Calculated properties

* TaTi$_4$C$_2$N$_3$ [R3m, rhombohedral]: PET-MAD-S 1.6 (machine-learned potential) (remark: without LO-TO splitting) maximum zone-center phonon frequency (no LO-TO splitting) 645 cm^-1
* Fe$_2$NCl [P3m1, trigonal], at the lattice parameters of Co$_2$NCl: PBEsol calculated E$_{gap}$ 0.00 eV
* cubic perovskite CsCaF3 [Pm-3m], -2% biaxial strain in the (001) plane: PBE0@PBE calculated E$_{gap}$ 10.36 eV
* HgSiN2 [R3m]: PET-OMAD-S (machine-learned potential) bulk elastic modulus 159 GPa